Simulation summary

According to r2SCAN+rVV10, the reaction Si-N + HF → Si-F + H-N of one molecule with one Si-N bond in hydrogenated a-SiCN containing 39 atom % H (Si36N22C28H54 supercell) (at one 1.76 Å bond picked for a low transition state, with the attacked Si bonded to 1 H, 1 N and 2 C, and the leaving N to 3 Si at angles of 106° and 117° to the bond, in the product) (remark: the glass is a bond-switching model) has an attacked-Si Bader charge of 2.87 e, a Bader charge of the leaving nitrogen of -1.96 e, a Bader charge of the molecule-derived F of -0.87 e and a Bader charge of the transferred hydrogen of 0.42 e.
According to r2SCAN+rVV10, the reaction Si-O + H2 → Si-H + H-O of one molecule with one Si-O bond in amorphous Si42C10O64 cell representing H-free SiOC with 9 at.% C (prior to gas exposure, at one typical 1.63 Å bond between the Si to be attacked (bound to 4 O) and the leaving O (bound to 2 Si, bond angle 134°)) (remark: the glass is a bond-switching model) has an attacked-Si Bader charge of 3.26 e and a Bader charge of the leaving oxygen of -1.63 e.
At the r2SCAN+rVV10 level, the reaction Si-N + H2O → Si-OH + H-N of one molecule with one Si-N bond in hydrogenated a-SiCN containing 21 atom % H (Si46N32C26H28 supercell) (at one 1.79 Å bond picked as typical, with the attacked Si bonded to 3 N and 1 C, and the leaving N to 3 Si at angles of 116° and 120° to the bond, before the molecule comes) (remark: the glass is a bond-switching model) shows an attacked-Si Bader charge of 3.01 e and a Bader charge of the leaving nitrogen of -2.29 e.
At the r2SCAN+rVV10 level, the reaction Si-O + H2 → Si-H + H-O of one molecule with one Si-O bond in amorphous Si36O75H6 cell representing SiO2 with one OH per six silicon atoms (prior to exposure to the molecule, single site chosen for low TS energy: bond length 1.64 Å, attacked Si bound to 4 O, leaving O bound to 2 Si at 120° to the bond) (remark: the glass is a bond-switching model) shows an attacked-Si Bader charge of 3.26 e and a Bader charge of the leaving oxygen of -1.62 e.
According to r2SCAN+rVV10, the reaction Si-O + HF → Si-F + H-O of one molecule with one Si-O bond in porous organosilicate glass (SiCOH) with two methyl groups to three Si (modelled as Si27C18O45H54) (at one 1.62 Å bond picked as typical, with the attacked Si bonded to 3 O and 1 C, and the leaving O to 2 Si at an angle of 141° to the bond, before the molecule comes) (remark: the glass is a bond-switching model) has an attacked-Si Bader charge of 3.15 e and a Bader charge of the leaving oxygen of -1.64 e.
According to r2SCAN+rVV10, the reaction Si-O + CH3OH → Si-OCH3 + H-O of one molecule with one Si-O bond in non-crystalline SiO2 (initial state with the molecule next to one 1.64 Å bond chosen for a low-lying TS, where the attacked Si has 4 O neighbors and the leaving O has 2 Si, at 128° to that bond) (remark: a learned potential made the glass) has an attacked-Si Bader charge of 3.25 e, a Bader charge of the leaving oxygen of -1.63 e, a Bader charge of the molecule-derived O of -1.18 e and a Bader charge of the transferred hydrogen of 0.62 e.
At the r2SCAN+rVV10 level, the reaction Si-H + H2 → Si-H + H2 of one molecule with one Si-H bond in amorphous SiC:H dielectric whose H atomic fraction is 42% (represented by Si40C44H60) (at one 1.49 Å bond picked for a low transition state, with the attacked Si bonded to 1 H and 3 C, and the leaving H to 1 Si, at the transition state) (remark: the glass is a bond-switching model; other bonds change too) shows an attacked-Si Bader charge of 2.77 e, a Bader charge of the leaving hydrogen of -0.33 e, a Bader charge of the molecule's attacking hydrogen of -0.51 e and a Bader charge of the transferred hydrogen of 0.06 e.
At the r2SCAN+rVV10 level, the reaction Si-C + H2O → Si-OH + H-C of one molecule with one Si-C bond in amorphous SiOCN (hydrogen content 11 at.%, cell composition Si40O40N18C10H14) (at one 1.88 Å bond picked as typical, with the attacked Si bonded to 2 O, 1 N and 1 C, and the leaving C to 4 Si at angles of 105°, 111° and 122° to the bond, before the molecule comes) (remark: the glass is a bond-switching model) shows an attacked-Si Bader charge of 3.06 e and a Bader charge of the leaving carbon of -2.73 e.
At the r2SCAN+rVV10 level, the reaction Si-O + HF → Si-F + H-O of one molecule with one Si-O bond in organosilicate glass (SiCOH) with CH3/Si = 1/3 (Si30C10O55H30 model) (initial state with the molecule next to one 1.63 Å bond chosen for a low-lying TS, where the attacked Si has 4 O neighbors and the leaving O has 2 Si, at 127° to that bond) (remark: the glass is a bond-switching model) shows an attacked-Si Bader charge of 3.26 e, a Bader charge of the leaving oxygen of -1.64 e, a Bader charge of the molecule-derived F of -0.79 e and a Bader charge of the transferred hydrogen of 0.75 e.
According to r2SCAN+rVV10, the reaction Si-H + HF → Si-F + H2 of one molecule with one Si-H bond in Si-rich a-SiN:H with 13 at.% H (Si52N56H16 model) (at one 1.47 Å bond picked for a low transition state, with the attacked Si bonded to 1 H and 3 N, and the leaving H to 1 Si, at the transition state) (remark: the glass is a bond-switching model; the highest of 2 saddles; the H passes by way of another atom) has an attacked-Si Bader charge of 2.99 e, a Bader charge of the leaving hydrogen of -0.64 e, a Bader charge of the molecule-derived F of -0.80 e and a Bader charge of the transferred hydrogen of 0.66 e.
According to r2SCAN+rVV10, the reaction Si-N + CH3OH → Si-OCH3 + H-N of one molecule with one Si-N bond in Si44N62H26 model of a-SiN:H with 20% hydrogen content (at one 1.76 Å bond picked as typical, with the attacked Si bonded to 4 N, and the leaving N to 1 H and 2 Si at angles of 103° and 121° to the bond, in the product) (remark: the glass is a bond-switching model; the attacked bond doesn't fully break) has an attacked-Si Bader charge of 3.10 e, a Bader charge of the leaving nitrogen of -1.79 e, a Bader charge of the molecule-derived O of -1.37 e and a Bader charge of the transferred hydrogen of 0.47 e.
At the r2SCAN+rVV10 level, the reaction Si-O + HF → Si-F + H-O of one molecule with one Si-O bond in carbon-doped oxide (SiCOH) with one CH3 per Si (amorphous Si22C22O33H66 model) (post-reaction configuration for one bond chosen for a low-lying saddle point, originally 1.63 Å long, with target Si attached to 3 O and 1 C and departing O to 2 Si at 132° relative to the bond) (remark: the glass is a bond-switching model) shows an attacked-Si Bader charge of 3.16 e, a Bader charge of the leaving oxygen of -1.46 e, a Bader charge of the molecule-derived F of -0.86 e and a Bader charge of the transferred hydrogen of 0.65 e.
At the r2SCAN+rVV10 level, the reaction Si-O + H2O → Si-OH + H-O of one molecule with one Si-O bond in fluorine-doped silicate glass (SiOF) with 7 at% F (Si36F8O68 supercell) (at one 1.62 Å bond picked for a low transition state, with the attacked Si bonded to 1 F and 3 O, and the leaving O to 2 Si at an angle of 135° to the bond, at the transition state) (remark: the glass is a bond-switching model) shows an attacked-Si Bader charge of 3.27 e, a Bader charge of the leaving oxygen of -1.55 e, a Bader charge of the molecule-derived O of -1.44 e and a Bader charge of the transferred hydrogen of 0.67 e.
According to r2SCAN+rVV10, the reaction Si-C + H2O → Si-OH + H-C of one molecule with one Si-C bond in amorphous SiBCN with 8% H (modelled as Si28B24N54C8H10) (at one 1.81 Å bond picked as typical, with the attacked Si bonded to 2 N and 2 C, and the leaving C to 2 B and 2 Si at angles of 81°, 104° and 132° to the bond, at the transition state) (remark: the glass is a bond-switching model; other bonds change too; the attacked bond doesn't fully break) has an attacked-Si Bader charge of 2.98 e, a Bader charge of the leaving carbon of -2.49 e, a Bader charge of the molecule-derived O of -1.32 e and a Bader charge of the transferred hydrogen of 0.36 e.
At the r2SCAN+rVV10 level, the reaction Si-N + HBr → Si-Br + H-N of one molecule with one Si-N bond in non-crystalline Si2N2O (at one 1.72 Å bond picked for a low transition state, with the attacked Si bonded to 1 O and 3 N, and the leaving N to 3 Si at angles of 87° and 122° to the bond, with the molecule beside it, before it reacts) (remark: a learned potential made the glass) shows an attacked-Si Bader charge of 3.13 e, a Bader charge of the leaving nitrogen of -2.30 e, a Bader charge of the molecule-derived Br of -0.15 e and a Bader charge of the transferred hydrogen of 0.13 e.